Calculated properties

| Compound | Symmetry | Case | Method | Nearest-neighbor B–Sb distance (4 Sb atoms) [Å] |
|---|---|---|---|---|
| zinc-blende GaSb | F-43m | B on Ga's site, neutral | GGA-PBEsol | 2.36 |